- bare W(110) surface, reaction Mo(cht)(CO)3 → C10H7MoO3* + H* (by C-H scission; Mo(cht)(CO)3 = tricarbonyl(cycloheptatriene)molybdenum), A = 1.13 nm², P = 10 Pa: transition-state theory on rev-vdW-DF2//r2SCAN+rVV10 (remark: this method missed its lab check on sticking probabilities; the adsorbed molecule has a nearly broken bond) log10 of the site-normalized net reaction rate in s⁻¹ at 150 °C, with competing channels neglected 4.2, log10 of the site-normalized net reaction rate in s⁻¹ at 250 °C, with competing channels neglected 4.1, log10 of the site-normalized net reaction rate in s⁻¹ at 350 °C, with competing channels neglected 4.1, log10 of the site-normalized net reaction rate in s⁻¹ at 450 °C, with competing channels neglected 4.1
- amorphous Si3N4, surface groups: 4.3 NH2/nm² + 4.3 NH/nm², reaction [CHO2]* + MoCl5 → Cl* + [CHO2]MoCl4 at a full inhibitor layer of HCOOH (bound by HCOOH + NH2* → CHO2* + NH3; 4.3 per nm²), less one molecule per cell,, A = 1.16 nm², P = 10 Pa: transition-state theory on rev-vdW-DF2//r2SCAN+rVV10 (remark: not checked against measurements; an unconfirmed saddle; its edge-sharing tetrahedra may be unusually reactive; one patch of a glass that a learned potential made; the separated products may be too high; the slab has a lower form; with estimated vibrations) log10 of the site-normalized net reaction rate in s⁻¹ at 250 °C, with competing channels neglected -5.8, log10 of the site-normalized net reaction rate in s⁻¹ at 400 °C, with competing channels neglected -4.6, log10 of the site-normalized net reaction rate in s⁻¹ at 550 °C, with competing channels neglected -3.9
- a-SiO2 in the dried state (surface concentration of free OH: 1.4/nm²) with Si sites that are strained and exposed, reaction PH2(tBu) → C4H10P* + H* (by P-H scission, with the H going to the surface's O, opening one of the surface's Si-O bonds; PH2(tBu) = (tert-butyl)phosphine), A = 1.45 nm², P = 10 Pa: transition-state theory on r2SCAN+rVV10 (remark: this method missed its lab check on sticking probabilities; one patch of a glass that a learned potential made; the product can fall back, so it assumes a further step that takes 1 s; the slab has a lower form) log10 of the site-normalized net reaction rate in s⁻¹ at 150 °C, with competing channels neglected 0.7, log10 of the site-normalized net reaction rate in s⁻¹ at 250 °C, with competing channels neglected -1.4, log10 of the site-normalized net reaction rate in s⁻¹ at 350 °C, with competing channels neglected -3.3, log10 of the site-normalized net reaction rate in s⁻¹ at 450 °C, with competing channels neglected -4.6
- Si(100)-(2×1), with one H on each dimer atom, reaction Ru(tmm)(CO)3 → Ru(tmm)(CO)2* + CO (Ru(tmm)(CO)3 = tricarbonyl(trimethylenemethane)ruthenium) at a full inhibitor layer of butylphosphonic acid (bound by BuPO3H2 + H* → PC4H10O3* + H2; 5.1 per nm²), 1.18 nm² cell, gas at 10 Pa: transition-state theory on r2SCAN+rVV10 (remark: not checked against measurements; a surface atom is drawn up, over an unknown barrier; from a constrained structure, not a true saddle; its electronic state is in doubt; other bonds change too; the final products' energy is unknown; with estimated vibrations) log10 of the site-normalized net reaction rate in s⁻¹ at 150 °C, with competing channels neglected -62.4, log10 of the site-normalized net reaction rate in s⁻¹ at 250 °C, with competing channels neglected -50.3, log10 of the site-normalized net reaction rate in s⁻¹ at 350 °C, with competing channels neglected -42.1
- amorphous Al2O3 with 7.2 OH per 100 Å² of surface, reaction [CH3S]* + MoCl5 → Cl* + [CH3S]MoCl4 at a full inhibitor layer of methanethiol (bound by MeSH + OH* → CH3S* + H2O; 4.5 per nm²), A = 1.11 nm², P = 10 Pa: transition-state theory on r2SCAN+rVV10 (remark: not checked against measurements; from a constrained structure, not a true saddle; one patch of a glass that a learned potential made; the adsorbed product is only the whole precursor, with a bridging ligand; the products lie above the transition state; the slab has a lower form; with estimated vibrations) log10 of the site-normalized net reaction rate in s⁻¹ at 250 °C, with competing channels neglected 4.1, log10 of the site-normalized net reaction rate in s⁻¹ at 400 °C, with competing channels neglected 4.1, log10 of the site-normalized net reaction rate in s⁻¹ at 550 °C, with competing channels neglected 4.0
- bare Pt(111) surface, reaction Hf(NMe2)4 → C8H23HfN4* + H* (by C-H scission; Hf(NMe2)4 = tetrakis(dimethylamido)hafnium) at a full inhibitor layer of (dimethylamino)trimethylsilane (bound by SiMe3(NMe2) → SiC5H14N* + ½ H2; 1.8 per nm²), A = 1.67 nm², P = 10 Pa: transition-state theory on r2SCAN+rVV10 (remark: not checked against measurements; assumes that the H is carried off; from a constrained structure, not a true saddle; with estimated vibrations) log10 of the site-normalized net reaction rate in s⁻¹ at 150 °C, with competing channels neglected -3.3, log10 of the site-normalized net reaction rate in s⁻¹ at 250 °C, with competing channels neglected -3.9, log10 of the site-normalized net reaction rate in s⁻¹ at 350 °C, with competing channels neglected -4.2
- bare Ru(0001) surface, reaction MoF6 → MoF5* + F*, A = 1.01 nm², P = 10 Pa: transition-state theory on optB88-vdW//r2SCAN+rVV10 (remark: r2SCAN+rVV10 missed its lab check on sticking probabilities) log10 of the site-normalized net reaction rate in s⁻¹ at 150 °C, with competing channels neglected 4.2, log10 of the site-normalized net reaction rate in s⁻¹ at 250 °C, with competing channels neglected 4.2, log10 of the site-normalized net reaction rate in s⁻¹ at 350 °C, with competing channels neglected 3.8, log10 of the site-normalized net reaction rate in s⁻¹ at 450 °C, with competing channels neglected 1.7
- bare Mo(110) surface, reaction [C5H7O2]* + MoOF4 → F* + [C5H7O2]MoOF3* at a full inhibitor layer of acetylacetone (enol) (bound by Hacac → C5H7O2* + ½ H2; 3.3 per nm²), A = 1.54 nm², P = 10 Pa: transition-state theory on rev-vdW-DF2//r2SCAN+rVV10 (remark: not checked against measurements; each molecule is taken to wait as the bound ion; from a constrained structure, not a true saddle; the adsorbed precursor is ionized, so this holds only at about one per cell; the product can fall back, so it assumes a further step that takes 1 s; with estimated vibrations) log10 of the site-normalized net reaction rate in s⁻¹ at 250 °C, with competing channels neglected -9.4, log10 of the site-normalized net reaction rate in s⁻¹ at 400 °C, with competing channels neglected -10.2, log10 of the site-normalized net reaction rate in s⁻¹ at 550 °C, with competing channels neglected -10.8
- TiN (100), bare, reaction Ru(PhEt)(Et-chd) → Ru(PhEt)* + Et-chd* (Ru(PhEt)(Et-chd) = (1-ethyl-1,4-cyclohexadiene)(ethylbenzene)ruthenium) at a full inhibitor layer of pyridine (bound by pyridine → C5H4N* + ½ H2; 4.5 per nm²), less one molecule per cell,, A = 1.78 nm², P = 10 Pa: transition-state theory on r2SCAN+rVV10 (remark: not checked against measurements; from a constrained structure, not a true saddle; its electronic state is in doubt; the final products' energy is unknown; with estimated vibrations) log10 of the site-normalized net reaction rate in s⁻¹ at 150 °C, with competing channels neglected -47.1, log10 of the site-normalized net reaction rate in s⁻¹ at 250 °C, with competing channels neglected -38.4, log10 of the site-normalized net reaction rate in s⁻¹ at 350 °C, with competing channels neglected -32.4
- bare Cu(111), reaction Hf(NMe2)4 → C8H23HfN4* + H* (by C-H scission; Hf(NMe2)4 = tetrakis(dimethylamido)hafnium) at a full inhibitor layer of hexafluoroacetylacetone (enol) (bound by Hhfac → C5HO2F6* + ½ H2; 2.7 per nm²), less one molecule per cell,, 1.48 nm² cell, gas at 10 Pa: transition-state theory on r2SCAN+rVV10 (remark: not checked against measurements; a product has no bond to the surface, and might desorb; an unconfirmed saddle; assumes that the H is carried off; the inhibitors move aside, over an unknown barrier; with estimated vibrations) log10 of the site-normalized net reaction rate in s⁻¹ at 150 °C, with competing channels neglected 1.4, log10 of the site-normalized net reaction rate in s⁻¹ at 250 °C, with competing channels neglected 0.1, log10 of the site-normalized net reaction rate in s⁻¹ at 350 °C, with competing channels neglected -0.7
- Cu2O(100) with 5.6 bridging OH per 100 Å² (model for the native oxide on copper), reaction C6H11* + H2 → C6H12 + H* at a full inhibitor layer of 3-hexyne (bound by hexyne + H* → C6H11*; 2.8 per nm²), A = 1.43 nm², P = 10 Pa: transition-state theory on rev-vdW-DF2//r2SCAN+rVV10 (remark: r2SCAN+rVV10 missed its lab check on layers' densities and losses; a spin crossing wasn't calculated; with estimated vibrations) log10 of the site-normalized net reaction rate in s⁻¹ at 150 °C, with competing channels neglected -19.2, log10 of the site-normalized net reaction rate in s⁻¹ at 250 °C, with competing channels neglected -14.8, log10 of the site-normalized net reaction rate in s⁻¹ at 350 °C, with competing channels neglected -11.8, log10 of the site-normalized net reaction rate in s⁻¹ at 450 °C, with competing channels neglected -9.6
- hydroxylated m-ZrO2(-111) surface (4.5 bridging OH/nm²), reaction Ru(chd)(CO)3 → Ru(chd)(CO)2* + CO (Ru(chd)(CO)3 = tricarbonyl(1,3-cyclohexadiene)ruthenium), A = 1.33 nm², P = 10 Pa: transition-state theory on r2SCAN+rVV10 (remark: this method missed its lab check on sticking probabilities) log10 of the site-normalized net reaction rate in s⁻¹ at 150 °C, with competing channels neglected -7.6, log10 of the site-normalized net reaction rate in s⁻¹ at 250 °C, with competing channels neglected -6.4, log10 of the site-normalized net reaction rate in s⁻¹ at 350 °C, with competing channels neglected -5.7, log10 of the site-normalized net reaction rate in s⁻¹ at 450 °C, with competing channels neglected -5.1